rev-vdW-DF2//r²SCAN+rVV10 predicts that the reaction MoO2Cl2 → MoO2Cl* + Cl* (dissociative adsorption) on molybdenum (110) surface with half a monolayer of oxygen adsorbed in three-fold hollows in a (2×1) pattern (in-plane supercell area 1.12 nm²) (remark: r2SCAN+rVV10 missed its lab check on barriers; a lower path may exist; a structure isn't fully relaxed; its electronic state is in doubt; other bonds change too; the path was followed in a higher electronic state) has a forward barrier from the beginning of the reaction path of 0.34 eV.

PBEsol on HSE06 geometries predicts that Tc on Hf's site in monoclinic HfO2 (space group P21/c) (charge -1, spin 1, about C1 symmetry, nucleus: Hf with 7 O at 2.04 to 2.24 Å, 3.33 Å from the atom with the most spin) has an atomic spin population (Voronoi partitioning) of 0.005 electrons.

HSE06 on r²SCAN geometries gives an O atom (bonded to 1 In and 3 Zn; 3.29 Å from the defect) at an O vacancy with one H 2.0 Å away (charge -1; as H on metal; the missing O was bonded to 1 In and 3 Zn; the metals nearest to the vacant site are In at 1.6 Å, Zn at 1.9 Å, Zn at 2.1 Å, Zn at 2.6 Å and Zn at 3.3 Å) in amorphous indium zinc oxide with an atomic In:Zn ratio of 1:1 (remark: such values missed their lab check; a learned potential made the glass; it may ionize in a larger cell; metals trap two of the electrons, and in HSE06 such forms are almost never as stable as charge +1) a ¹⁷O C_Q of 3.05 MHz.

r²SCAN+rVV10 predicts that a shorted capacitor of wurtzite Al0.67Sc0.33N (0001) between Mo(110) electrodes (8 cation planes thick, ordered alloy with zigzag chains of the rarer cation, bcc Mo strained to fit the film, single domain, with Y in place of all the outermost cations at its top interface, polarized away from the top interface, planes counted from the interface that the polarization points away from) (remark: not checked against measurements) has a polar cation–anion off-centring along the film normal in cation layer 7 of 0.55 Å and a polar cation–anion off-centring along the film normal in cation layer 8 of 0.59 Å.